Calculated properties

r2SCAN run on AlNi4Fe (space group No. 12) finished: DOS within ~0.2 eV of EF = 0.685 states/eV per atom, electron spin polarization in an energy window around EF = -41.63 %, maximum spin magnetic moment on a single atom = 3.004 Bohr magnetons
HSEsol run on RuCaBN (space group No. 129), (100) slab, film thickness 3.6 Å finished: DOS within ~0.2 eV of EF = 0.522 states/eV per atom
HSE06 run on Ag2V3S6Se (space group P-62m), (10-10) surface, 4.7 Å film finished: DOS within ~0.2 eV of EF = 0.221 states/eV per atom
PBEsol run on IrMgGe (space group No. 189), (10-10) slab, film thickness 11.4 Å finished: DOS within ~0.2 eV of EF = 0.487 states/eV per atom
BEEF-vdW run on NaCl-type BiPu, (110) slab, film thickness 8.9 Å (remark: not the ground state) finished: DOS within ~0.2 eV of EF = 4.675 states/eV per atom, electron spin polarization in an energy window around EF = 90.08 %, maximum spin magnetic moment on a single atom = 5.380 Bohr magnetons
WC run on CrMoW2N4 (space group No. 187), (11-20) slab, film thickness 4.2 Å finished: DOS within ~0.2 eV of EF = 0.413 states/eV per atom
LDA run on MnFeB3 (space group Cmcm) finished: DOS within ~0.2 eV of EF = 0.525 states/eV per atom, electron spin polarization in an energy window around EF = -45.11 %, maximum spin magnetic moment on a single atom = 1.949 Bohr magnetons
PBEsol run on μ-Ni7Nb6, (10-11) slab, film thickness 4.1 Å finished: DOS within ~0.2 eV of EF = 1.321 states/eV per atom
r2SCAN run on Co2RhFe3 (space group No. 123), (110) slab, film thickness 6.0 Å finished: DOS within ~0.2 eV of EF = 0.530 states/eV per atom, electron spin polarization in an energy window around EF = -41.23 %, maximum spin magnetic moment on a single atom = 3.221 Bohr magnetons
PBEsol run on BaIr2As2 (space group I4/mmm), (100) surface, 8.1 Å film finished: DOS within ~0.2 eV of EF = 0.333 states/eV per atom
optB88-vdW run on Ir2HfSc (space group No. 139), (100) slab, film thickness 4.4 Å finished: DOS within ~0.2 eV of EF = 0.620 states/eV per atom
HSE06 run on Cu4Ca3Sr (space group No. 156), (11-20) slab, film thickness 6.2 Å (remark: doubtful) finished: DOS within ~0.2 eV of EF = 0.547 states/eV per atom
HSE06 run on AgPd2Y4 (space group No. 166), (10-11) slab, film thickness 8.4 Å finished: DOS within ~0.2 eV of EF = 0.707 states/eV per atom
vdW-DF2 run on Mo2NbSSe5 (space group No. 8), 2D form, thickness of 2 layers finished: DOS within ~0.2 eV of EF = 0.399 states/eV per atom
PBEsol run on RhLaGeO (space group No. 129) finished: DOS within ~0.2 eV of EF = 0.274 states/eV per atom
PBEsol run on AgSr2, (101)-oriented film, thickness of about 10 Å, with substitution of the outermost Sr by Ba finished: DOS within ~0.2 eV of EF = 0.945 states/eV per atom
PBEsol run on Ga3IrCa (space group No. 107), (100) slab, film thickness 8.4 Å finished: DOS within ~0.2 eV of EF = 0.542 states/eV per atom
r2SCAN run on La3Pt4Ge2 (space group C2/m) finished: DOS within ~0.2 eV of EF = 0.619 states/eV per atom
TM run on Cu2MoBr6 (space group R-3), sheet, 1 layer finished: DOS within ~0.2 eV of EF = 0.626 states/eV per atom, electron spin polarization in an energy window around EF = 97.19 %, maximum spin magnetic moment on a single atom = 1.986 Bohr magnetons
WC run on ZnNiTi4 (space group No. 123), (101) slab, film thickness 11.4 Å finished: DOS within ~0.2 eV of EF = 0.975 states/eV per atom
HSE06 run on Pd3ScCa2, (101)-oriented film, about 10 Å thick, orientation given in the ordered crystal's axes, with lithium in place of the outermost calcium finished: DOS within ~0.2 eV of EF = 0.399 states/eV per atom
HSE06 run on Pd4W, (001)-oriented film, thickness of about 8 Å, with substitution of the outermost Pd by Ag finished: DOS within ~0.2 eV of EF = 0.740 states/eV per atom
HSE06 run on V4SiSb2 (space group No. 140), (101) slab, film thickness 8.4 Å finished: DOS within ~0.2 eV of EF = 0.421 states/eV per atom
r2SCAN+SOC run on PtAg (space group R-3m) finished: DOS within ~0.2 eV of EF = 0.574 states/eV per atom, ⟨vF⟩ = 5.582 10⁵ m/s